Computed values

Calculations on Mg3Zn5O8 in Cm (-0.75% biaxial strain in the (100) plane) with PET-MAD-S 1.6+D3(BJ) (machine-learned potential) yield a strain-induced change in total energy of 0.850 meV/atom and a half-trace of the in-plane stress tensor (compression negative) of -1.585 GPa.
With LDA, we obtain for GeSi2O6 in C222 (+1.5% uniaxial strain along [001]) a distance from oxygen to the furthest atom in its first coordination sphere of 1.721 Å and an average transverse strain of -0.668 %.